{"formula": "WNbS2Te2", "sg": "P3m1, No. 156", "xc": "LDA", "calculated band gap [eV]": 0.00}
{"formula": "BiGaSe2Te", "sg": "P3m1, No. 156", "xc": "r²SCAN", "density of states within about 0.4 eV of the Fermi level [states/eV per atom]": 0.192}
{"formula": "TiS2", "sg": "P-3m1", "case": "-2.4% biaxial strain in the (0001) plane", "xc": "GFN1-xTB (tight binding)", "remark": "doubtful: it relaxed to a cell whose proportions differ from the given one's by over 8%", "lowest optical phonon at the zone centre (negative if imaginary) [cm⁻¹]": 234.6}
{"formula": "SnSi2CGe2", "sg": "Cm, No. 8", "case": "[001]–[010] shear strain: +1.12%", "xc": "PBE", "mean distance to the nearest neighbour [Å]": 2.149, "shortest distance from Sn to its first shell of neighbours [Å]": 2.259, "longest distance from Sn to its first shell of neighbours [Å]": 2.259}
{"formula": "PbGe3Si2N8", "sg": "Pm, No. 6", "case": "-3.6% axial strain in the [010] direction", "xc": "PBE", "lattice constant a [Å]": 8.055, "lattice constant b [Å]": 2.996, "lattice constant c [Å]": 8.184, "density [g/cm³]": 5.645, "mean distance to the nearest neighbour [Å]": 1.808, "shortest distance from Pb to its first shell of neighbours [Å]": 2.088}
{"formula": "VW2Mo3C6", "sg": "P3m1, No. 156", "xc": "PBE", "volume [Å³/atom]": 10.3}
{"formula": "Li2TaNbO6", "sg": "C2", "xc": "PBEsol", "lowest optical phonon at the zone centre (negative if imaginary) [cm⁻¹]": 67.94}
{"formula": "NbSiC2", "sg": "P3m1, No. 156", "case": "(0001)-plane biaxial strain: +2%, cell clamped out of plane", "xc": "r²SCAN", "mean distance to the nearest neighbour [Å]": 1.981, "shortest distance from C to its first shell of neighbours [Å]": 1.884, "longest distance from C to its first shell of neighbours [Å]": 2.197}